DFT results

We ran CHGNet 0.3.0 (machine-learned potential) on CSi$_2$ (C2/m, No. 12) (ε$_{biax}$ = -0.8% in the (100) plane) and found that its E$_{strain}$ is 1.097 meV atom⁻¹ and its direction-averaged in-plane stress σ$_{ip}$ (positive for tension) is -1.503 GPa. When In$_2$GaSb$_2$Bi (Imm2, No. 44) (uniaxial [001] strain of -3%) is calculated with LDA (remark: doubtful), the E$_{strain}$ is 3.389 meV atom⁻¹. When WHfO$_5$ (Pmn2$_1$, No. 31) (uniaxial [001] strain of -1%) is calculated with r²SCAN, the E$_{strain}$ is 1.008 meV atom⁻¹ and the σ$_{uniaxial}$ (tensile > 0) is -2.133 GPa. We ran PET-OMAD-S (machine-learned potential) on ordered Hg$_{0.5}$Cd$_{0.5}$S$_{0.5}$Te$_{0.5}$ (P3m1, No. 156) (under uniaxial strain of +1.5% in the [11$\bar{2}$0] direction, other dimensions fixed) and found that its E$_{strain}$ is 1.348 meV atom⁻¹ and its σ$_{uniaxial}$ (tensile > 0) is 0.964 GPa. When Sr2HfTiO6 (P4/mmm) (-1.2% uniaxial strain along [001]) is calculated with PBEsol, the E$_{strain}$ is 2.052 meV atom⁻¹ and the σ$_{uniaxial}$ (tensile > 0) is -4.151 GPa. We ran SevenNet-0 (machine-learned potential) on Al$_3$In$_3$As$_2$Sb$_4$ (Cm, No. 8) (uniaxial [001] strain of +1.5%) and found that its E$_{strain}$ is 0.948 meV atom⁻¹ and its σ$_{uniaxial}$ (tensile > 0) is 0.652 GPa. When rutile (titanium(IV) oxide) (uniaxial [001] strain of +2%) is calculated with Buckingham (force field), the E$_{strain}$ is 4.496 meV atom⁻¹ and the σ$_{uniaxial}$ (tensile > 0) is 7.117 GPa. When ordered Ta$_{1.5}$Nb$_{1.5}$Br$_8$ (Cm, No. 8) (ε$_{biax}$ = -0.5% in the (001) plane) is calculated with PBE+D3(BJ), the E$_{strain}$ is 0.581 meV atom⁻¹ and the direction-averaged in-plane stress σ$_{ip}$ (positive for tension) is -0.648 GPa. When an ultrathin sheet of In$_6$Se$_5$S (uniaxial strain of +1% parallel to the shortest primitive vector) is calculated with PBEsol, the E$_{strain}$ is 0.537 meV atom⁻¹ and the uniaxial membrane stress (negative in compression) is 0.500 N/m. We ran MACE-MPA-0 (machine-learned potential) on ilmenite MnCoO$_3$ (biaxially strained by +1.6% in the (0001) plane, cell otherwise fixed) (remark: not the ground state) and found that its E$_{strain}$ is 6.199 meV atom⁻¹ and its direction-averaged in-plane stress σ$_{ip}$ (positive for tension) is 5.859 GPa. We ran PET-OMAD-S (machine-learned potential) on SiO$_2$ (silicon(IV) oxide) (P6$_2$22, No. 180) (ε$_{biax}$ = -1.2% in the (0001) plane) and found that its E$_{strain}$ is 1.687 meV atom⁻¹ and its direction-averaged in-plane stress σ$_{ip}$ (positive for tension) is -1.613 GPa. When Sn$_4$AuIn$_4$Cu (C2, No. 5) (ε$_{biax}$ = +1.5% in the (001) plane) is calculated with PET-OMat-S (machine-learned potential), the E$_{strain}$ is 2.388 meV atom⁻¹ and the direction-averaged in-plane stress σ$_{ip}$ (positive for tension) is 0.984 GPa. We ran rigid-ion Morse (force field) on ordered Ba$_{0.5}$Ca$_{0.5}$TiO$_3$ (P4/mmm, No. 123) (ε$_{biax}$ = -1.6% in the (110) plane) and found that its E$_{strain}$ is 7.089 meV atom⁻¹ and its direction-averaged in-plane stress σ$_{ip}$ (positive for tension) is -6.001 GPa. When LaLuO$_3$ (lanthanum lutetium oxide) (P3m1, No. 156) (applied [0001]–[1$\bar{1}$00] shear of +4.5%) is calculated with PBE, the E$_{strain}$ is 5.396 meV atom⁻¹ and the shear component of the stress tensor is 2.533 GPa. We ran PBEsol on Ge3Si7 (Imm2) (-0.8% biaxial strain in the (001) plane) and found that its E$_{strain}$ is 1.335 meV atom⁻¹ and its direction-averaged in-plane stress σ$_{ip}$ (positive for tension) is -1.300 GPa. We ran PET-OMAD-S (machine-learned potential) on MoVTa$_2$P$_4$ (Pm, No. 6) (uniaxial [010] strain of +2%) and found that its E$_{strain}$ is 3.348 meV atom⁻¹ and its σ$_{uniaxial}$ (tensile > 0) is 3.604 GPa. When hexagonal tungstia (P6/mmm, No. 191) (under uniaxial strain of +1% in the [11$\bar{2}$0] direction, other dimensions fixed) is calculated with PBE, the E$_{strain}$ is 1.566 meV atom⁻¹ and the σ$_{uniaxial}$ (tensile > 0) is 3.630 GPa. We ran LDA on PtHfSe$_4$ (C2/m, No. 12) (ε$_{biax}$ = +2% in the (100) plane) and found that its E$_{strain}$ is 5.183 meV atom⁻¹ and its direction-averaged in-plane stress σ$_{ip}$ (positive for tension) is 2.057 GPa. When WMoN2 (Pmm2) (+1.5% uniaxial strain along [100], other dimensions held) is calculated with PET-OMAD-S (machine-learned potential), the E$_{strain}$ is 3.379 meV atom⁻¹ and the σ$_{uniaxial}$ (tensile > 0) is 7.213 GPa. When AlIn$_2$As$_2$Sb (Imm2, No. 44) (under uniaxial strain of +2.4% in the [001] direction, other dimensions fixed) is calculated with PBE, the E$_{strain}$ is 3.832 meV atom⁻¹ and the σ$_{uniaxial}$ (tensile > 0) is 1.683 GPa. When Zr$_2$HfN$_3$ (P2/m, No. 10) (ε$_{biax}$ = -0.75% in the (001) plane) is calculated with SevenNet-0 (machine-learned potential), the E$_{strain}$ is 1.419 meV atom⁻¹ and the direction-averaged in-plane stress σ$_{ip}$ (positive for tension) is -2.516 GPa. We ran PBEsol on Ti$_3$SrBa$_2$O$_9$ (Cmmm, No. 65) (ε$_{biax}$ = +1% in the (001) plane) and found that its E$_{strain}$ is 2.463 meV atom⁻¹ and its direction-averaged in-plane stress σ$_{ip}$ (positive for tension) is 3.444 GPa. We ran SevenNet-l3i5 (machine-learned potential) on InAg (Pm, No. 6) (ε$_{biax}$ = -1.6% in the (001) plane) and found that its E$_{strain}$ is 1.241 meV atom⁻¹ and its direction-averaged in-plane stress σ$_{ip}$ (positive for tension) is -0.575 GPa. When NiSi2 (Fm-3m) (-3% uniaxial strain along [110], other dimensions held) is calculated with PET-MAD-S 1.6 (machine-learned potential), the E$_{strain}$ is 11.05 meV atom⁻¹ and the σ$_{uniaxial}$ (tensile > 0) is -9.381 GPa. We ran PBE on Zn$_2$Cd$_4$S$_3$Se$_3$ (P3m1, No. 156) (ε$_{biax}$ = +1.5% in the (0001) plane) and found that its E$_{strain}$ is 2.741 meV atom⁻¹ and its direction-averaged in-plane stress σ$_{ip}$ (positive for tension) is 1.286 GPa. When Zr$_2$CN (R$\bar{3}$m, No. 166) (ε$_{biax}$ = +2% in the (0001) plane) is calculated with PET-OMat-S (machine-learned potential), the E$_{strain}$ is 14.06 meV atom⁻¹ and the direction-averaged in-plane stress σ$_{ip}$ (positive for tension) is 8.751 GPa. We ran PBEsol on Sn2Ge3Si3 (Cm) (-1% uniaxial strain along [100]) and found that its E$_{strain}$ is 1.030 meV atom⁻¹ and its σ$_{uniaxial}$ (tensile > 0) is -1.286 GPa. When ordered Ga$_{0.5}$Al$_{0.5}$P (Pmc2$_1$, No. 26) (applied [010]–[001] shear of +3.38%) is calculated with MACE-MPA-0 (machine-learned potential), the E$_{strain}$ is 2.682 meV atom⁻¹ and the shear component of the stress tensor is 1.211 GPa. When In3V3N8 (P-6) (-0.8% biaxial strain in the (0001) plane) is calculated with PBE, the E$_{strain}$ is 1.233 meV atom⁻¹ and the direction-averaged in-plane stress σ$_{ip}$ (positive for tension) is -1.467 GPa. We ran PET-MAD-S 1.6 (machine-learned potential) on PbZrO$_3$ (lead(II) zirconate) (Amm2, No. 38) (biaxially strained by +3% in the (100) plane, cell otherwise fixed) and found that its E$_{strain}$ is 22.02 meV atom⁻¹ and its direction-averaged in-plane stress σ$_{ip}$ (positive for tension) is 7.147 GPa. We ran PET-MAD-S 1.6 (machine-learned potential) on In2Ga3N2As3 (Imm2) (-0.5% uniaxial strain along [100]) and found that its E$_{strain}$ is 0.179 meV atom⁻¹ and its σ$_{uniaxial}$ (tensile > 0) is -0.594 GPa. When zinc-blende cadmium(II) telluride (uniaxial [001] strain of +0.8%) is calculated with MACE-MPA-0 (machine-learned potential), the E$_{strain}$ is 0.137 meV atom⁻¹ and the σ$_{uniaxial}$ (tensile > 0) is 0.153 GPa.